crystal & symmetry & theory & remark & formation enthalpy [eV atom⁻¹] \\
\hline
YNi2B2C (yttrium nickel borocarbide) & No. 139 & GGA-PBEsol & - & -0.56 \\
ordered TiSi0.5Ge1.5 & No. 7 & r2SCAN meta-GGA & - & -0.42 \\
Ti3AlGe & Pm-3m & PET-MAD-S 1.6 (machine-learned potential) & - & 0.21 \\
BaCuVF7 & C2 & PBE+U & - & -3.12 \\
yttrium tantalum oxide (Y3TaO7) & No. 65 & GGA-PBE & - & -3.39 \\
ordered Ta0.25Nb0.75C & No. 187 & GGA-PBEsol & - & -0.44 \\
In2Sb2S3Te3 & No. 8 & LAK & doubtful: it includes the strain energy of another functional's geometry & -0.31 \\
barium lead titanium oxide (BaPbTi2O6) & No. 123 & GGA-PBEsol & doubtful: it includes the strain energy of another functional's geometry & -2.76 \\